An F atom (bonded to W; F-W 1.82 Å) of intact adsorbed WF6 on fluorinated monoclinic HfO2(-111), with 18.3 F per nm² (coverage 0.76 per nm²) was studied in HSE06 ΔSCF on r2SCAN+rVV10 geometries (remark: not checked against measurements; the surface is metastable, as it has a lower form; a bond of the surface opens; less sure, as electrons probably drifted into a level that the hole pulls down), where its F 1s XPS chemical shift referenced to the F atom bonded to W in the free WF6 molecule equals 0.50 eV.